DFT results

r²SCAN predicts that an amorphous Al2O3/bixbyite In2O3(001) heterostructure containing a near-interface Al_In center with extra H (1.1 Å away from interface 1, within the bixbyite In2O3) (remark: one site in one model; shallow levels aren't counted) has an equilibrium charge state at any Fermi energy within the band gap of bixbyite-phase In2O3 of 1 e.